DFT results

[PET-MAD-S 1.6 (machine-learned potential)] Mg2SeTe (space group R-3m): G_Hill = 37.48 GPa, isotropic Young's modulus in the Voigt–Reuss–Hill (VRH) scheme = 91.61 GPa, c11 = 104.1 GPa, c12 = 29.65 GPa, c13 = 29.82 GPa, c33 = 107.9 GPa
[PET-OMat-S (machine-learned potential)] Zr₃CuAu₅Al₃ intermetallic (space group Imm2, No. 44): G_Hill = 21.13 GPa, isotropic Young's modulus in the Voigt–Reuss–Hill (VRH) scheme = 60.08 GPa, polycrystalline Poisson's ratio ν (Hill average) = 0.422, polycrystalline longitudinal elastic wave velocity v_l = 3.791 km s⁻¹, v_t (polycrystal) = 1.395 km s⁻¹, elastic Debye temperature θ_D = 180.3 K
[GGA-PBEsol] scandium indium nitride ScIn₄N₅ (space group I4̄m2, No. 119): G_Hill = 49.12 GPa, isotropic Young's modulus in the Voigt–Reuss–Hill (VRH) scheme = 131.7 GPa, c11 = 227.8 GPa, c12 = 69.17 GPa, c13 = 118.9 GPa
[PET-OMAD-S (machine-learned potential)] RuGa2 (space group I4/mmm): G_Hill = 87.29 GPa, isotropic Young's modulus in the Voigt–Reuss–Hill (VRH) scheme = 223.0 GPa, c11 = 259.8 GPa, c12 = 140.7 GPa, c13 = 110.3 GPa, c33 = 262.8 GPa